Calculated properties

Formula  Space group  Case  Theory  Remark  Result
tetragonal SrAg2Sn2  P4/nmm  -  DFT (PBEsol)  doubtful  density of states within about 0.2 eV of the Fermi level 0.490 states/eV per atom
FeCo2Ga  Fm-3m  -0.8% biaxial strain in the (001) plane  PBEsol+DMFT  -  largest lasting moment of a d shell in the paramagnet 2.575 μB; largest instantaneous moment of a d shell 2.781 μB